DFT results

According to transition-state theory on r2SCAN+rVV10, a single Cr atom adsorbed at a close-packed step of Ag(100) (remark: this method missed its lab check on barriers) has a rate constant k(25 °C) per path for terrace hops of 130000 s⁻¹, a rate constant k(100 °C) per path for terrace hops of 4.1e+06 s⁻¹, a rate constant k(250 °C) per path for terrace hops of 2e+08 s⁻¹ and a rate constant k(400 °C) per path for terrace hops of 1.7e+09 s⁻¹.

According to r2SCAN+rVV10, the band of the antisymmetric N-C stretch of CH3 bonded to N (3 modes per cell) at the reacting site after the step Mg-O-H* + Hf(NMe2)4 → Mg-O-Hf(NMe2)3* + HNMe2 (earlier: MgCp2 binds at O-H and loses Cp as CpH, then H2O replaces the grafted group's Cp with OH, releasing CpH) on α-cristobalite SiO2(101) with 4.9 single silanols per nm² (1.6 nm² cell) (remark: not checked against measurements; the product may have lower forms) has an integrated IR absorption intensity per cell, polarised along the surface normal of 45 km/mol.